Calculated properties

Crystal  Symmetry  Case  Functional  Density of states within about 0.4 eV of the Fermi level [states/eV per atom]
PbGe₁₁  P3m1  V_Ge× (site 5 of 11), periodic cell with 48 atoms  GGA-PBE  0.159